Calculated properties

| formula | case | theory | remark | E_form at the VBM (q = +1) [eV] | E_form at the VBM (q = -1) [eV] | defect formation energy at mid-gap [eV] |
|---|---|---|---|---|---|---|
| rhombohedral BaTiO3 | La atom occupying a Ti lattice site (La_Ti), in the growth that favours it most, with chemical potentials relative to the elements of -7.53 eV for La and -8.9 eV for Ti | r²SCAN with HSE06 band edges | not checked against measurements | 3.49 | 3.26 | 1.28 |